* the aqueous oxidation of the Si-Si bond of SiF3-Si(SiH3)(GeH3)2 (a cluster model of SiGe) by HO2⁻, 3 further explicit waters, etchant at 1 mol/L, multistep oxidation: r2SCAN-D4/SMD//B3LYP-D4 (remark: this method missed its lab check; no saddle was found, so a constrained structure stands in for it) Gibbs free energy of the first transition state (Si-O bond formation) relative to the separated reactants at 25 °C 24.0 kJ mol⁻¹
* GeH2(SiH3)–OH + H2O (aqueous Ge–O cleavage, SiGe cluster model), 3 further explicit waters, in pure water, associative path: ωB97M-V/C-PCM//B3LYP-D4 (remark: this method missed its lab check; in ωB97M-V/SMD it lies below a neighboring minimum, so is no barrier from that side) relative Gibbs free energy of TS1 (Ge-O bond forming and 2 H transfers, 25 °C, separated reactants set to zero) 103.9 kJ mol⁻¹, Gibbs energy change from the separated reactants to transition state 2 (Ge–O bond scission accompanied by 2 hydrogen transfers) at 25 °C 103.9 kJ mol⁻¹